First-principles data

1. BaFeCoP2(1 0 0) in I-4m2, #119, 3.7-Å-thick slab: DFT (r2SCAN) mean density of states in a window of roughly ±0.2 eV centred on E_F 0.379 states/eV per atom, spin polarisation in the vicinity of the Fermi level 10.57 %, largest on-site spin moment 2.671 μB
2. BaMgAu2Ga(1 0 0) in I-4m2, #119, 6.6-Å-thick slab: BEEF-vdW (remark: doubtful) mean density of states in a window of roughly ±0.2 eV centred on E_F 0.480 states/eV per atom